Simulation summary

| formula | symmetry | case | method | remark | defect formation enthalpy ΔHf [eV] |
|---|---|---|---|---|---|
| La3CdAlS7 | P63 | neutral S vacancy (site 3 of 3), 24-atom cell, from the pure elements | hybrid DFT (HSE06) | - | 3.83 |
| monoclinic Zn₅PdSc₂ | P2₁/m | neutral Zn vacancy (VZn) (10-fold site), 32-atom cell, chemical potentials of the pure elements | MACE-MPA-0 (machine-learned potential) | - | 0.24 |
| triclinic Ga₆InSb₇ | P1 | neutral Sb vacancy (VSb) (site 3 of 7), 28-atom cell, chemical potentials of the pure elements | hybrid DFT (HSE06) | doubtful: it includes the strain energy of another functional's geometry | 3.25 |
| trigonal Mo₂SSe₂Te | P3m1 | neutral S vacancy (VS), 24-atom cell, chemical potentials of the pure elements | DFT (LDA) | doubtful: it includes the strain energy of another functional's geometry | 3.85 |